DFT results

At the DFT (PBE) level, the (10-10) surface of NiAs-type CrTe (10.7 Å thick film) shows a mean distance to the closest neighbouring atom of 2.828 Å, a slab thickness d between the centres of the outermost atoms of 9.583 Å and a smallest interatomic separation of 2.822 Å.